{"compound": "Ta3AlC2 MAX phase", "method": "HSE06 + spin-orbit coupling", "intrinsic charge-carrier density (ni, 300 K) [cm⁻³]": 7.5e+19, "intrinsic charge-carrier density (ni, 600 K) [cm⁻³]": 1.3e+20, "intrinsic charge-carrier density (ni, 900 K) [cm⁻³]": 2.3e+20}
{"compound": "Pd5InAs (palladium indium arsenide)", "space_group": "P4/mmm", "method": "r²SCAN + spin-orbit coupling", "remark": "The undoped crystal's own electrons and holes change the coefficient by 10 μV/K or more up to 10²⁰ per cm³ at 300 K, up to 10²¹ at 600 K and up to 10²¹ at 900 K, and the second set's often at heavier doping and lower temperature too. Those values, of which some even have their sign reversed, hang on the overlap, and on giving electrons and holes the same relaxation time. r2SCAN can close a real gap", "intrinsic charge-carrier density (ni, 300 K) [cm⁻³]": 1.7e+21, "intrinsic charge-carrier density (ni, 600 K) [cm⁻³]": 1.8e+21, "intrinsic charge-carrier density (ni, 900 K) [cm⁻³]": 1.9e+21}
{"compound": "Sr-Sc-Bi compound Sr3Sc2Bi4", "space_group": "C2/m", "method": "r²SCAN + spin-orbit coupling", "remark": "The undoped crystal's own electrons and holes change the coefficient by 10 μV/K or more up to 10¹⁸ per cm³ at 300 K, up to 10²⁰ at 600 K and up to 10²⁰ at 900 K, and the second set's often at heavier doping and lower temperature too. Those values hang on the gap, and on giving electrons and holes the same relaxation time. r2SCAN usually makes a gap too narrow. HSE06 gives these bands a gap of 0.49 eV", "intrinsic charge-carrier density (ni, 300 K) [cm⁻³]": 8.9e+17, "intrinsic charge-carrier density (ni, 600 K) [cm⁻³]": 2.9e+19, "intrinsic charge-carrier density (ni, 900 K) [cm⁻³]": 1.2e+20}
{"compound": "BiGaSe3", "space_group": "Ama2", "method": "r²SCAN + spin-orbit coupling", "remark": "The undoped crystal's own electrons and holes change the coefficient by 10 μV/K or more up to 10¹⁸ per cm³ at 900 K, and the second set's often at heavier doping and lower temperature too. Those values hang on the gap, and on giving electrons and holes the same relaxation time. r2SCAN usually makes a gap too narrow. HSE06 gives these bands a gap of 1.48 eV", "intrinsic charge-carrier density (ni, 600 K) [cm⁻³]": 6.1e+14, "intrinsic charge-carrier density (ni, 900 K) [cm⁻³]": 8.4e+16}
{"compound": "BiInS2", "space_group": "R-3m", "method": "HSE06 + spin-orbit coupling", "intrinsic charge-carrier density (ni, 300 K) [cm⁻³]": 2.8e+21, "intrinsic charge-carrier density (ni, 600 K) [cm⁻³]": 2.8e+21, "intrinsic charge-carrier density (ni, 900 K) [cm⁻³]": 2.9e+21}
{"compound": "2H-molybdenum disulfide", "space_group": "P63/mmc", "method": "r²SCAN + spin-orbit coupling", "remark": "The undoped crystal's own electrons and holes change the coefficient by 10 μV/K or more up to 10¹⁸ per cm³ at 900 K, and the second set's often at heavier doping and lower temperature too. Those values hang on the gap, and on giving electrons and holes the same relaxation time. r2SCAN usually makes a gap too narrow. HSE06 gives these bands a gap of 1.46 eV", "intrinsic charge-carrier density (ni, 600 K) [cm⁻³]": 6.7e+15, "intrinsic charge-carrier density (ni, 900 K) [cm⁻³]": 3.6e+17}
{"compound": "HgP2", "space_group": "P63/mmc", "method": "HSE06 + spin-orbit coupling", "intrinsic charge-carrier density (ni, 300 K) [cm⁻³]": 3.6e+16, "intrinsic charge-carrier density (ni, 600 K) [cm⁻³]": 1.6e+18, "intrinsic charge-carrier density (ni, 900 K) [cm⁻³]": 8.8e+18}
{"compound": "AuN2Te", "space_group": "P-1", "method": "r²SCAN + spin-orbit coupling", "remark": "The undoped crystal's own electrons and holes change the coefficient by 10 μV/K or more up to 10¹⁸ per cm³ at 600 K and up to 10¹⁹ at 900 K, and the second set's often at heavier doping and lower temperature too. Those values hang on the gap, and on giving electrons and holes the same relaxation time. r2SCAN usually makes a gap too narrow. HSE06 gives these bands a gap of 1.13 eV", "intrinsic charge-carrier density (ni, 600 K) [cm⁻³]": 8.2e+16, "intrinsic charge-carrier density (ni, 900 K) [cm⁻³]": 1.9e+18}
{"compound": "Al2BiSb", "space_group": "I-42d", "method": "HSE06 + spin-orbit coupling", "intrinsic charge-carrier density (ni, 600 K) [cm⁻³]": 2.1e+15, "intrinsic charge-carrier density (ni, 900 K) [cm⁻³]": 1.1e+17}
{"compound": "AgZnGaSe3 (silver zinc gallium selenide)", "space_group": "Cm", "method": "r²SCAN + spin-orbit coupling", "remark": "The undoped crystal's own electrons and holes change the coefficient by 10 μV/K or more up to 10¹⁸ per cm³ at 600 K and up to 10¹⁹ at 900 K, and the second set's often at heavier doping and lower temperature too. Those values, of which some even have their sign reversed, hang on the gap, and on giving electrons and holes the same relaxation time. r2SCAN usually makes a gap too narrow. HSE06 gives these bands a gap of 1.14 eV", "intrinsic charge-carrier density (ni, 600 K) [cm⁻³]": 8.3e+16, "intrinsic charge-carrier density (ni, 900 K) [cm⁻³]": 1e+18}
{"compound": "Zr2TiPd4Sb4", "space_group": "I-42m", "method": "r²SCAN + spin-orbit coupling", "remark": "The undoped crystal's own electrons and holes change the coefficient by 10 μV/K or more up to 10¹⁸ per cm³ at 600 K and up to 10¹⁹ at 900 K, and the second set's often at heavier doping and lower temperature too. Those values hang on the gap, and on giving electrons and holes the same relaxation time. HSE06 gives these bands a gap of 0.79 eV", "intrinsic charge-carrier density (ni, 300 K) [cm⁻³]": 1.5e+14, "intrinsic charge-carrier density (ni, 600 K) [cm⁻³]": 2.9e+17, "intrinsic charge-carrier density (ni, 900 K) [cm⁻³]": 5.4e+18}
{"compound": "wurtz-stannite Cu2CdSiSe4", "method": "HSE06 + spin-orbit coupling", "intrinsic charge-carrier density (ni, 900 K) [cm⁻³]": 1.8e+15}
{"compound": "Ba3Sn2", "space_group": "P43212", "method": "r²SCAN + spin-orbit coupling", "remark": "The undoped crystal's own electrons and holes change the coefficient by 10 μV/K or more up to 10¹⁹ per cm³ at 600 K and up to 10²⁰ at 900 K, and the second set's often at heavier doping and lower temperature too. Those values, of which some even have their sign reversed, hang on the gap, and on giving electrons and holes the same relaxation time. r2SCAN usually makes a gap too narrow. HSE06 gives these bands a gap of 0.71 eV", "intrinsic charge-carrier density (ni, 300 K) [cm⁻³]": 1.2e+15, "intrinsic charge-carrier density (ni, 600 K) [cm⁻³]": 1.6e+18, "intrinsic charge-carrier density (ni, 900 K) [cm⁻³]": 2.2e+19}
{"compound": "Ba2Ca2Sb2S", "space_group": "I4/mmm", "method": "HSE06 + spin-orbit coupling", "intrinsic charge-carrier density (ni, 600 K) [cm⁻³]": 4.7e+15, "intrinsic charge-carrier density (ni, 900 K) [cm⁻³]": 1.8e+17}
{"compound": "AgCu2SbSe4", "space_group": "I-42m", "method": "r²SCAN + spin-orbit coupling", "remark": "The undoped crystal's own electrons and holes change the coefficient by 10 μV/K or more up to 10²⁰ per cm³ at 300 K, up to 10²⁰ at 600 K and up to 10²¹ at 900 K, and the second set's often at heavier doping and lower temperature too. Those values, of which some even have their sign reversed, hang on the overlap, and on giving electrons and holes the same relaxation time. r2SCAN can close a real gap", "intrinsic charge-carrier density (ni, 300 K) [cm⁻³]": 3.4e+19, "intrinsic charge-carrier density (ni, 600 K) [cm⁻³]": 8.1e+19, "intrinsic charge-carrier density (ni, 900 K) [cm⁻³]": 1.7e+20}
{"compound": "Ag3Rh(PO4)2", "space_group": "C2/m", "method": "r²SCAN + spin-orbit coupling", "intrinsic charge-carrier density (ni, 900 K) [cm⁻³]": 2.1e+16}